DFT results

low quartz (O2Si), nearest-neighbor Ge_{Si}–H_{i} pair, charge 0, spin 1/2, about C1 symmetry, nucleus: O with 1 Si at 1.62 Å and 1 Ge at 1.76 Å, 1.76 Å from the atom with the most spin
functional: PBEsol on HSE06 geometries
remark: this charge is never the stable one
¹⁷O Fermi contact term: -50.4 MHz
A_dip(¹⁷O) (A∥ = A_iso + 2A_dip): -21.4 MHz
¹⁷O quadrupole coupling constant: -5.33 MHz
local spin population from Voronoi analysis: 0.127 electrons

m-HfO2, N_{i}, charge 0, spin 1/2, about C1 symmetry, nucleus: O with 4 Hf at 2.16 to 2.25 Å, 2.76 Å from the atom with the most spin
functional: PBEsol on HSE06 geometries
¹⁷O Fermi contact term: -13.2 MHz
A_dip(¹⁷O) (A∥ = A_iso + 2A_dip): -5.31 MHz
¹⁷O quadrupole coupling constant: -0.78 MHz
local spin population from Voronoi analysis: 0.035 electrons